Compound & Space group & Theory & Result \\
\hline
monoclinic Nd2(HPO3)3·H2O & P21/c, No. 14 & DFT-r2SCAN & C46 -0.5 GPa \\
KNa4SnSb3 & P21/c & r²SCAN+rVV10 & mean Bader charge on potassium atoms 0.74 e; mean Bader charge on sodium atoms 0.81 e; mean Bader charge on tin atoms 0.26 e; mean Bader charge on antimony atoms -1.41 e \\
orthorhombic Mn5Sb & Cmmm, No. 65 & DFT-r2SCAN & rigidity modulus 51.1 GPa; E-modulus 122 GPa; Poisson's ratio ν 0.20; calculated density 6.97 g/cm^3; bulk modulus under hydrostatic loading 66.2 GPa; A_U 0.53 \\
monoclinic KHSO5·H2O & C2/c, No. 15 & r²SCAN+rVV10 & electron occupation of the 2p subshell per oxygen atom 4.7; occupied O 2p band center relative to the valence band maximum -2.86 eV \\